1. AlCa2Ba in P4mm: r²SCAN interband ε2 (3 eV) 5.3, interband ε2 (5 eV) 3.5
2. CuHo2KSe4 in Cmcm: r²SCAN+rVV10 shifted to the HSE06 gap refractive index at long wavelengths 2.51, electronic permittivity 6.30, refractive index at 589 nm 2.74, birefringence at long wavelengths 0.107, birefringence at 589 nm 0.122, onset of direct absorption at 1 per μm 2.17 eV